Compound  System  Theory  Remark  Change in Gibbs energy on reaction at 25 °C [kJ mol⁻¹]
the aqueous reaction H2O + Ti(OH)3(OTiF2(OH)) → TiF2(OH)2 + Ti(OH)4  undissociated molecules at 1 mol/L in pure water, no explicit solvent  DLPNO-CCSD(T)/CBS//B3LYP-D4 plus ωB97M-V/SMD solvation  checked against only a few measurements  20.6